Computed values

Q: What does r²SCAN+rVV10 give for Br₅Fr₃Rb₂ (C2/m)?
A: The Bader volume averaged over Fr sites is 45.7 Å³, the Bader volume averaged over Rb sites is 30.5 Å³ and the Bader volume averaged over Br sites is 48.6 Å³.

Q: What does r2SCAN give for Cd₂Na₃NpS₆ (C2/m)?
A: The average volume per atom is 21.6 Å3/atom.

Q: What does r²SCAN+rVV10 shifted to the HSE06 gap give for Cl₆InK₂Tl₃ (C2/m)?
A: The direct absorption edge (α = 1 μm⁻¹) is 3.07 eV, the calculated E_onset − Eg is 0.01 eV, the direct absorption edge (α = 10 μm⁻¹) is 3.91 eV, the direct optical absorption coefficient α at λ = 589 nm is 0.00 per μm and the photovoltaic efficiency limit of a 0.5 μm film from direct optical transitions is 3.8 %.

Task: estimate the r2SCAN result for NPtV₃ (Pm-3m).
Answer: d ln μ/d ln V of the magnetic moment μ 2.64 and bulk modulus of elasticity 226 GPa